Calculated properties

the reaction AlI3* → AlI2* + I* on Al/Rh-terminated RhAl(110) precovered with 11.9 F per nm² (1.01 nm² cell) was studied in harmonic transition-state theory on optB88-vdW//rev-vdW-DF2 (remark: the same calculation in rev-vdW-DF2 missed its lab check on clean surfaces' barriers; the layer has a lower arrangement that the search missed; the saddle has no imaginary mode on a rigid slab; the surface itself rearranges; counts from the reactant's rearranged layer; may include a further rebuilding of the surface; any barrier to entering the layer is left out; may be too fast, as any rise to the separated fragments isn't counted), where its log10 of the reaction probability per collision from the gas (300 °C, if the layer doesn't block it) equals 0.0. A Cu substitutional in diamond-cubic germanium (space group No. 227) (at the measured lattice, charge -1, spin 1, about C3v symmetry, nucleus: Cu with 4 Ge at 2.31 to 2.35 Å, part of the defect and with the most spin) was studied in DD-PBE0 on HSE06 geometries (remark: the ground state is unsure; probably depends on the cell's size; sensitive to the k-mesh), where its net spin on the atom (in its Voronoi cell) equals 0.246 electrons. Within r2SCAN+rVV10, m-phase HfO2 (P21/c) containing yttrium at 6.25% and vanadium at 6.25% of all cations (unstressed, disorder represented by a single Hf28Y2V2O64 quasirandom cell) (remark: not checked against measurements) is found to have a shortest edge of the pseudocubic cell of 5.089 Å, a middle edge of the pseudocubic cell of 5.162 Å and a longest edge of the pseudocubic cell of 5.308 Å. C on the Si site next to an interstitial Cu atom in α-quartz silica (space group No. 154) (charge 0, C1 symmetry, local vibrational mode: the 2nd highest of 3, mainly a stretch of O-C) was studied in DFT (r2SCAN), where its share of the mode's kinetic energy (on the defect's C) equals 0.47, its share of the mode's kinetic energy (on an O 1.29 Å from the defect's C) equals 0.43, its share of the mode's kinetic energy (on an O 1.28 Å from the defect's C) equals 0.03 and its angle of the motion from the c axis (for the defect's C) equals 60 degrees. An In atom (with a share of the trapped electrons; neighbours O at 2.09, 2.38, 2.38, 2.39 and 2.48 Å; nearest metal Zn at 2.75 Å; 2.98 Å from the defect) at interstitial H (charge -1; as a hydroxyl; nearest metals Zn at 2.4 Å, Zn at 2.5 Å, Zn at 2.8 Å, Zn at 2.8 Å and Zn at 2.8 Å) in In-Zn-O in the amorphous phase (In:Zn at. ratio 1:1) was studied in DFT (r2SCAN) (remark: such values missed their lab check, which had only other elements; a learned potential made the glass; it may ionize in a larger cell; metals trap two of the electrons, and in HSE06 such forms are almost never as stable as charge +1), where its quadrupole coupling C_Q of ¹¹⁵In equals -353 MHz and its field-gradient asymmetry η equals 0.04. Cd on the Si site in orthorhombic silicon carbodiimide nitride (Si2CN4) (space group No. 41) was studied in DD-RSH-CAM (remark: a further charge may be stable; the carriers may be the host's own; a charge may not be stable), where its lowest stable charge equals -4 e. Within harmonic transition-state theory on r2SCAN+rVV10//rev-vdW-DF2, the reaction Ni(iPr-amd)2* → Ni(CH3CH(CH2)NC(CH3)NCH(CH3)CH3)(iPr-amd)* + H* on Al/Ni-terminated NiAl(110) precovered with 0.6 iPr-amd per nm² (1.64 nm² cell, iPr-amd: N,N'-diisopropylacetamidinate) (remark: the same calculation in rev-vdW-DF2 missed its lab check on clean surfaces' barriers; any barrier to entering the layer is left out; may be too fast, as any rise to the separated fragments isn't counted) is found to have a log10 of the reaction probability per collision from the gas (300 °C, if the layer doesn't block it) of 0.0. C on Si's site near the interface of SiO2 on the polar faces of 4H-SiC (model 3) (4.7 Å into the amorphous SiO2 from interface 1, the Si face, (0001), of 4H-SiC against SiO2, at a site bonded to 4 O) was studied in TASK (remark: one site in one model; shallow levels aren't counted), where its stable charge across the gap of 4H-SiC equals 0.00 e. AlH2(CH3)* → AlH(CH3)* + H* on Al/Ru-terminated RuAl(110) was studied in RPBE//rev-vdW-DF2 (remark: this method puts whole depositions too far uphill; a bond is so stretched that an adsorbate may be little more than its pieces), where its reaction energy (each species adsorbed separately) equals 0.05 eV. Within HISS, a single O vacancy near where noncrystalline Al2O3 meets the (11-20) face of ZnO (distance to interface 2 = 4.2 Å, in a-Al2O3, Al coordination number 3) (remark: one site in one model; shallow levels aren't counted; a lower structure may be missing) is found to have a stable charge across the gap of ZnO of 2 e. indium-doped HfO2 in the polar Pca2_1 phase, In on 6.25% of cation sites with compensating V_O on 1.56% of O sites ((001) epitaxial film, biaxial strain of 0%, alloy modelled by one Hf30In2O63 SQS, spatially uniform switching via a tetragonal structure) was studied in r2SCAN+rVV10 (remark: not checked against measurements), where its switching barrier equals 68.4 meV per formula unit, its energy of the reversed state relative to the start, with the dopants left in place equals -1.5 meV per formula unit and its spontaneous polarization (half the charge switched along c) equals 50.1 μC/cm². the reaction Co(iPr-amd)* + H* → Co* + HiPr-amd* on Co/Si-terminated CoSi2(110) (HiPr-amd: N,N'-diisopropylacetamidine, iPr-amd: N,N'-diisopropylacetamidinate) was studied in harmonic transition-state theory on r2SCAN+rVV10//rev-vdW-DF2 (remark: the same calculation in rev-vdW-DF2 missed its lab check on barriers), where its log10 of the forward rate constant in s⁻¹ (200 °C, per site at unit coverages) equals 2.1, its log10 of the forward rate constant in s⁻¹ (300 °C, per site at unit coverages) equals 4.1, its log10 of the forward rate constant in s⁻¹ (400 °C, per site at unit coverages) equals 5.5 and its log10 of the backward rate constant in s⁻¹ (300 °C, per site at unit coverages) equals 3.9.